First-principles data

r2SCAN gives NiAl (space group Pm-3m, No. 221) (one-dimensional strain normal to (111), laterally clamped) a distance between the Ni-Al neighbours that the load stretches most (at 0% tensile strain) of 2.477 Å, a distance between the Ni-Al neighbours that the load stretches most (at 1.2% tensile strain) of 2.507 Å, a distance between the Ni-Al neighbours that the load stretches most (at 3% tensile strain) of 2.552 Å, a distance between the Ni-Al neighbours that the load stretches most (at 6% tensile strain) of 2.626 Å, a distance between the Ni-Al neighbours that the load stretches most (at 9% tensile strain) of 2.700 Å and a distance between the Ni-Al neighbours that the load stretches most (at 12% tensile strain) of 2.774 Å.